[HSE06] 3C-silicon carbide [F-43m], Cl incorporated on the C sublattice, 3C polytype, charge +2, spin 1/2, about Td symmetry, nucleus: C with 4 Si at 1.86 to 1.89 Å, 4.49 Å from the atom with the most spin, mean of 12 alike (remark: the cell is far too small for this state): isotropic ¹³C hyperfine coupling a = 16.3 MHz, axial ¹³C hyperfine coupling b (A∥ = a + 2b) = 0.04 MHz, net spin on the atom (in its Voronoi cell) = 0.003 electrons, net s spin on the atom (in its PAW sphere) = 0.002 electrons